Simulation summary

Hg3STe2 in Imm2, No. 44 by BEEF-vdW -> ΔEf -0.03 eV atom⁻¹
GaVO4 in C2/m by M05-2X -> theoretical Eg^dir 7.218 eV
ZrTiZnGa in I-4m2, No. 119 by HSE06 hybrid DFT -> ΔEf -0.38 eV atom⁻¹
CdZn5S5Se in P3m1, No. 156 by GGA-PBEsol -> ΔEf -0.75 eV atom⁻¹